DFT results

Task: estimate the PBEsol on r2SCAN+rVV10 geometries result for a free-standing (100) film of 6 cation layers cut from polar orthorhombic (Pca21) HfO2 (polar axis c, 1×2 cell, bare, doped with 1 N for O and 1 F for O per 51 Å² cell, dopants in the second cation layer) (remark: not checked against measurements; the doped film is only metastable).
Answer: solution energy of nitrogen for host + HF + NH₃ → N-doped host + H₂O 1.771 eV per N and vacuum-level step change ΔΔE_vac (doped minus undoped, dopant side minus opposite side) -0.38 eV

Q: What does r2SCAN+rVV10 give for an unsupported 6-cation-layer Hf₀.₅Zr₀.₅O₂ (001) slab cleaved from the monoclinic P21/c phase (Hf and Zr in alternate planes, 2×1 cell, bare, doped with 1 N for O and 1 F for O per 53 Å² cell, dopants in the outermost cation layer at the face with the lower vacuum level before doping) (remark: not checked against measurements)?
A: The solution energy of nitrogen for host + HF + NH₃ → N-doped host + H₂O is 0.988 eV per N and the change in the vacuum-level step ΔE_vac due to doping (high-E_vac minus low-E_vac surface, labeled before doping) is 0.13 eV.